[B3LYP-D4/C-PCM with no outer waters] aqueous [Sn(C2H4NO2)(OH)5]²⁻, octahedral, singlet, ligand bound by 1 amine N; ligand, in any protonation state: glycinate: Sn–N(amine) bond length = 2.329 angstrom, shortest Sn–O(hydroxide) distance = 2.065 angstrom, Sn–OH bond length (max) = 2.084 angstrom